Computed values

Within PBEsol on r2SCAN geometries, substitutional lithium on an tantalum site in a-Ta4N (average over sites) (remark: not checked against measurements; a learned potential made the glass; only 2 sites gave a value; sites were chosen for an easy hop of the host's atom) is found to have a binding energy of the solute–V_Ta pair at neighbouring sites (positive = bound) of -0.23 eV and a barrier to jump into a neighbouring Ta vacancy of 0.28 eV. substitutional platinum on an tantalum site in a-Ta50N32O18 (average over sites) was studied in RPBE on r2SCAN geometries (remark: not checked against measurements; a learned potential made the glass; only 2 sites gave a value; sites were chosen for an easy hop of the host's atom), where its binding energy of the solute–V_Ta pair at neighbouring sites (positive = bound) equals -0.04 eV and its vacancy-assisted diffusion activation energy measured from the Ta self-diffusion value (difference of migration barriers, less the binding to the vacancy) equals 0.66 eV. substitutional magnesium on an tantalum site in a-Ta50N32O18 (average over sites) was studied in PBEsol on r2SCAN geometries (remark: not checked against measurements; a learned potential made the glass; sites were chosen for an easy hop of the host's atom), where its binding energy of the solute–V_Ta pair at neighbouring sites (positive = bound) equals 0.04 eV and its vacancy-assisted diffusion activation energy measured from the Ta self-diffusion value (difference of migration barriers, less the binding to the vacancy) equals -1.12 eV. substitutional phosphorus on an tantalum site in a-TaC (average over sites) was studied in RPBE on r2SCAN geometries (remark: not checked against measurements; a learned potential made the glass; some hops differ from the host atom's; sites were chosen for an easy hop of the host's atom), where its binding energy of the solute–V_Ta pair at neighbouring sites (positive = bound) equals 0.59 eV and its vacancy-assisted diffusion activation energy measured from the Ta self-diffusion value (difference of migration barriers, less the binding to the vacancy) equals -1.31 eV. substitutional antimony on an tantalum site in a-Ta4N (average over sites) was studied in r²SCAN (remark: not checked against measurements; a learned potential made the glass; some hops differ from the host atom's; only 2 sites gave a value; sites were chosen for an easy hop of the host's atom), where its binding energy of the solute–V_Ta pair at neighbouring sites (positive = bound) equals 0.28 eV. Within r²SCAN, substitutional potassium on an tantalum site in a-TaB2 (average over sites) (remark: not checked against measurements; a learned potential made the glass; some hops differ from the host atom's; only 2 sites gave a value; sites were chosen for an easy hop of the host's atom) is found to have a binding energy of the solute–V_Ta pair at neighbouring sites (positive = bound) of 0.40 eV and a vacancy-assisted diffusion activation energy measured from the Ta self-diffusion value (difference of migration barriers, less the binding to the vacancy) of -1.67 eV. Within PBEsol on r2SCAN geometries, V-for-Ta substitution in amorphous Ta50C25N25 (average over sites) (remark: not checked against measurements; a learned potential made the glass; sites were chosen for an easy hop of the host's atom) is found to have a binding energy of the solute–V_Ta pair at neighbouring sites (positive = bound) of -0.29 eV, a barrier to jump into a neighbouring Ta vacancy of 1.06 eV and a vacancy-assisted diffusion activation energy measured from the Ta self-diffusion value (difference of migration barriers, less the binding to the vacancy) of 0.03 eV. Re on Ta's site in amorphous Ta4N (mean over sites) was studied in r²SCAN (remark: not checked against measurements; a learned potential made the glass; some hops differ from the host atom's; sites were chosen for an easy hop of the host's atom), where its binding energy of the solute–V_Ta pair at neighbouring sites (positive = bound) equals -0.27 eV and its vacancy-assisted diffusion activation energy measured from the Ta self-diffusion value (difference of migration barriers, less the binding to the vacancy) equals 1.13 eV. Within r²SCAN, substitutional platinum on an tantalum site in a-Ta39Al14N47 (average over sites) (remark: not checked against measurements; a learned potential made the glass; some hops don't start from their lowest state; some hops differ from the host atom's; sites were chosen for an easy hop of the host's atom) is found to have a binding energy of the solute–V_Ta pair at neighbouring sites (positive = bound) of -0.57 eV and a vacancy-assisted diffusion activation energy measured from the Ta self-diffusion value (difference of migration barriers, less the binding to the vacancy) of 0.26 eV. substitutional palladium on an tantalum site in a-Ta39Al14N47 (average over sites) was studied in r²SCAN (remark: not checked against measurements; a learned potential made the glass; some hops differ from the host atom's; some hops don't start from their lowest state; sites were chosen for an easy hop of the host's atom), where its binding energy of the solute–V_Ta pair at neighbouring sites (positive = bound) equals -0.66 eV and its vacancy-assisted diffusion activation energy measured from the Ta self-diffusion value (difference of migration barriers, less the binding to the vacancy) equals -0.38 eV. substitutional hafnium on an tantalum site in a-Ta50Si20N30 (average over sites) was studied in RPBE on r2SCAN geometries (remark: not checked against measurements; a learned potential made the glass; sites were chosen for an easy hop of the host's atom), where its binding energy of the solute–V_Ta pair at neighbouring sites (positive = bound) equals 0.26 eV, its barrier to jump into a neighbouring Ta vacancy equals 1.37 eV and its vacancy-assisted diffusion activation energy measured from the Ta self-diffusion value (difference of migration barriers, less the binding to the vacancy) equals -0.61 eV.